Computed values

As1 Au2 Te1 (Cm) by r²SCAN+rVV10 => bandgap calculated with spin–orbit coupling (SOC) 0.00 eV
NaBaFeCmO6 (F-43m) by r²SCAN+U => bandgap calculated with spin–orbit coupling (SOC) 0.28 eV
TaNbRu2 (P4/mmm) by DFT (r2SCAN) => bandgap calculated with spin–orbit coupling (SOC) 0.00 eV
Cu1 Hf3 Sb2 Zr3 (P-62m) by DFT (r2SCAN) => bandgap calculated with spin–orbit coupling (SOC) 0.00 eV
Ge3 La1 Rh6 Sb1 (P-6m2) by hybrid DFT (HSE06) => bandgap calculated with spin–orbit coupling (SOC) 0.00 eV
Mn1 Ta1 Ti3 (C2/m) by DFT (r2SCAN) => bandgap calculated with spin–orbit coupling (SOC) 0.00 eV
Co1 P1 Pt1 (P4/nmm) by DFT (r2SCAN) => bandgap calculated with spin–orbit coupling (SOC) 0.00 eV
Au7 Cu1 (Fm-3m) by DFT (r2SCAN) => bandgap calculated with spin–orbit coupling (SOC) 0.00 eV
Mg8 Ni1 Sn2 (Immm) by DFT (r2SCAN) => bandgap calculated with spin–orbit coupling (SOC) 0.00 eV
Hf4Ni15Ga (P4/mmm) by DFT (r2SCAN) => bandgap calculated with spin–orbit coupling (SOC) 0.00 eV
Mg8Au6Al (R-3) by DFT (r2SCAN) => bandgap calculated with spin–orbit coupling (SOC) 0.00 eV
Mn1 Ta1 Te5 (Cmcm) by r²SCAN+rVV10 => bandgap calculated with spin–orbit coupling (SOC) 0.00 eV
HfVAl2 (P4/mmm) by DFT (r2SCAN) => bandgap calculated with spin–orbit coupling (SOC) 0.00 eV
Ir1 Si1 V2 (Immm) by DFT (r2SCAN) => bandgap calculated with spin–orbit coupling (SOC) 0.00 eV
Y2ScIrGa3Ge2 (Amm2) by DFT (r2SCAN) => bandgap calculated with spin–orbit coupling (SOC) 0.00 eV
Y8PdTe4Se3 (R-3m) by hybrid DFT (HSE06) => bandgap calculated with spin–orbit coupling (SOC) 0.00 eV